Computed values

- GaAl3P4 (space group P-43m, no. 215), point defect B_Ga, alloy with an ordered atomic arrangement: r²SCAN Q_Bader(B), q = 0 0.56 e